DFT results

HfZn₃Al₂Ga (C2/m) by hybrid DFT (HSE06) => mean atomic volume 18 Å³ per atom
B2 MnPd (Pm-3m) by DFT (r2SCAN) (remark: not the ground state) => mean density of states in a window of roughly ±0.4 eV centred on EF 0.431 states/eV per atom, electron spin polarization in an energy window around EF -32.65 %, maximum atom-resolved spin moment 4.242 Bohr magnetons [measured: MnPd (P4/mmm): ordered moment 4.4 μB (for Mn, neutron diffraction)]